formula & symmetry & system & method & remark & energy difference ΔE with respect to the C2 ordered configuration [meV per atom] \\
\hline
Zn$_5$Mg$_3$O$_8$ & Cm & - & rigid-ion Morse (force field) & - & 0.130 \\
InScSi$_2$O$_7$ & C2/c & - & AM05 & doubtful: it includes the strain energy of another functional's geometry & 0.608 \\
In$_2$Ag$_2$SeTe$_3$ & Pm & ordered, space group Pm, 58% unlike pairs & DFT (PBEsol) & - & 28.86 \\
Nb$_4$AsP$_3$ & P1 & - & DFT (PBEsol) & doubtful: it includes the strain energy of another functional's geometry & -3.231 \\
AlGa$_2$In$_2$Sb$_5$ & C222 & - & DFT (PBEsol) & doubtful: it relaxed to a cell whose proportions differ from the given one's by over 8% & 0.346 \\
TaNbP2 & Imm2 & - & PET-MAD-S 1.6+D3(BJ) (machine-learned potential) & - & -0.326 \\
Sn$_2$Cd$_2$AsP$_3$ & Cm & - & DFT (PBEsol) & doubtful: it includes the strain energy of another functional's geometry & 26.67 \\